crystal, symmetry, system, theory, filled surface states above valence top [eV], tensile surface stress averaged over directions [N/m]
HfOS, P213, "(110) surface, ending in S over HfOS", r2SCAN, 0.13, 1.1